{"formula": "Au2Ti7N6", "sg": "P-3m1", "xc": "PBEsol", "B_0 [GPa]": 243}
{"formula": "MnTi3O8", "sg": "C2/m", "xc": "r2SCAN+U", "B_0 [GPa]": 123}
{"formula": "Mg3V2O8", "sg": "P21/c", "xc": "r2SCAN+U", "B_0 [GPa]": 71}
{"formula": "LiMgTiSbO6", "sg": "R3", "xc": "r2SCAN", "B_0 [GPa]": 129}
{"formula": "NiP2", "sg": "Pbca", "xc": "r2SCAN", "B_0 [GPa]": 155}
{"formula": "CsFeGe2O6", "sg": "I41/a", "xc": "r2SCAN+U", "B_0 [GPa]": 36}
{"formula": "Cs2Sc6S9", "sg": "P-31m", "xc": "r2SCAN+rVV10", "B_0 [GPa]": 54}
{"formula": "CuHgZnAlTe4", "sg": "Pc", "xc": "r2SCAN+rVV10", "B_0 [GPa]": 52}